Computed values

monoclinic CsBiSiO₄ in #11 | r2SCAN shifted to the HSE06 gap | refractive index at 589 nm for light polarized along c 1.81 | refractive index for 589 nm light polarised parallel to the b-axis 1.83 | refractive index at 589 nm normal to the bc plane 1.88
monoclinic Ag₂CuFeO₄ in #10 | r2SCAN+U shifted to the HSE06 gap | refractive index at 589 nm in a direction 39° from the a axis 3.52 | n (λ = 589 nm, E at 33° to c) 3.17 | index of refraction at 589 nm along a principal axis tilted 36° from b 3.45
patronite VS₄ | r2SCAN+rVV10 shifted to the HSE06 gap | refractive index for 589 nm light polarised parallel to the b-axis 2.56 | n (λ = 589 nm, E at 12° to c) 2.65 | refractive index at 589 nm in a direction 33° from the a axis 2.93
monoclinic Cs₂Bi₂USe₆ in #12 | r2SCAN+rVV10 shifted to the HSE06 gap | refractive index along c* at a wavelength of 589 nm 2.41 | refractive index for 589 nm light polarised parallel to the b-axis 2.72 | refractive index at 589 nm for light polarized along a 2.72
trigonal Pr₂H₂I₃Br in #156 | r2SCAN+rVV10 shifted to the HSE06 gap | ordinary refractive index at 589 nm 2.36 | refractive index at 589 nm for light polarized along c 2.30
monoclinic AgCl₂ in #12 | r2SCAN+rVV10 shifted to the HSE06 gap | n (λ = 589 nm, E at 6° to c) 0.12 | index of refraction at 589 nm along a principal axis tilted 7° from b 0.25 | refractive index at 589 nm nearly normal to the bc plane 1.98
triclinic TlAuI₆ in #2 | r2SCAN+rVV10 shifted to the HSE06 gap | n (λ = 589 nm, E at 19° to c) 2.86 | refractive index at 589 nm in a direction 46° from the a axis 3.45 | index of refraction at 589 nm along a principal axis tilted 37° from b 4.44
monoclinic Ba₂Mg₂As₂O in #12 | r2SCAN shifted to the HSE06 gap | refractive index at 589 nm in a direction 7° from the a axis 2.93 | refractive index for 589 nm light polarised parallel to the b-axis 3.02 | refractive index n for 589 nm light polarised almost normal to the a–b plane 3.08
trigonal CsDyGeI₆ in #149 | r2SCAN+rVV10 shifted to the HSE06 gap | ordinary refractive index at 589 nm 2.21 | refractive index at 589 nm for light polarized along c 2.12
HoAcO3 in Pnma | r2SCAN shifted to the HSE06 gap | refractive index at 589 nm for light polarized along a 2.02 | refractive index for 589 nm light polarised parallel to the b-axis 2.00 | refractive index at 589 nm for light polarized along c 2.04
monoclinic CrCmOS₂ in #12 | r2SCAN shifted to the HSE06 gap | refractive index at 589 nm in a direction 25° from the a axis 2.96 | n (λ = 589 nm, E at 26° to c) 3.25 | refractive index for 589 nm light polarised parallel to the b-axis 3.39
orthorhombic Ca₄AsNTe in #63 | r2SCAN+rVV10 shifted to the HSE06 gap | refractive index at 589 nm for light polarized along a 2.94 | refractive index for 589 nm light polarised parallel to the b-axis 2.83 | refractive index at 589 nm for light polarized along c 2.93
Dy3NiGaSe7 in P63 | r2SCAN shifted to the HSE06 gap | ordinary refractive index at 589 nm 2.97 | refractive index at 589 nm for light polarized along c 3.09
triclinic TlZnBr₃ in #1 | r2SCAN shifted to the HSE06 gap+SOC | index of refraction at 589 nm along a principal axis tilted 40° from b 2.05 | n (λ = 589 nm, E at 30° to c) 2.11 | refractive index at 589 nm in a direction 38° from the a axis 2.14
monoclinic C₈H₁₄O₁₀S₂ in #4 | r2SCAN+rVV10 shifted to the HSE06 gap | n (λ = 589 nm, E at 41° to c) 1.58 | refractive index for 589 nm light polarised parallel to the b-axis 1.59 | refractive index at 589 nm in a direction 37° from the a axis 1.62
Rb2UBr4Cl2 in C2/m | r2SCAN+U shifted to the HSE06 gap | n (λ = 589 nm, E at 37° to c) 1.77 | refractive index at 589 nm in a direction 30° from the a axis 1.80 | refractive index for 589 nm light polarised parallel to the b-axis 1.82
NaSn(C2O4)F·H2O in P-1 | r2SCAN+rVV10 shifted to the HSE06 gap | n(589 nm, E nearly ⊥ ac) 1.60 | n (λ = 589 nm, E at 16° to c) 1.72 | refractive index at 589 nm in a direction 32° from the a axis 1.87
triclinic La₂S₆O₂₁ in #2 | r2SCAN shifted to the HSE06 gap | n (λ = 589 nm, E at 38° to c) 1.60 | refractive index at 589 nm in a direction 30° from the a axis 1.60 | n(589 nm, E nearly ⊥ ac) 1.61
monoclinic LiRaVF₆ in #5 | r2SCAN+U shifted to the HSE06 gap | refractive index at 589 nm in a direction 17° from the a axis 1.48 | refractive index for 589 nm light polarised parallel to the b-axis 1.49 | n (λ = 589 nm, E at 18° to c) 1.50
Cu2PtCl6 in R-3 | r2SCAN+rVV10 shifted to the HSE06 gap | ordinary refractive index at 589 nm 5.21 | refractive index at 589 nm for light polarized along c 3.32
monoclinic GdAgW₂O₈ in #12 | r2SCAN shifted to the HSE06 gap | refractive index for 589 nm light polarised parallel to the b-axis 2.18 | n (λ = 589 nm, E at 19° to c) 2.19 | refractive index at 589 nm in a direction 18° from the a axis 2.23
NaGdBr4 in P-1 | r2SCAN+rVV10 shifted to the HSE06 gap | index of refraction at 589 nm along a principal axis tilted 29° from b 1.87 | refractive index at 589 nm in a direction 48° from the a axis 1.90 | n (λ = 589 nm, E at 30° to c) 1.91
triclinic Ba₃Ga₃N₅ in #2 | r2SCAN shifted to the HSE06 gap | index of refraction at 589 nm along a principal axis tilted 37° from b 2.52 | refractive index at 589 nm in a direction 46° from the a axis 2.58 | n (λ = 589 nm, E at 33° to c) 2.65
Na2CdTiF8 in Cmmm | r2SCAN shifted to the HSE06 gap | refractive index at 589 nm for light polarized along a 1.52 | refractive index for 589 nm light polarised parallel to the b-axis 1.47 | refractive index at 589 nm for light polarized along c 1.52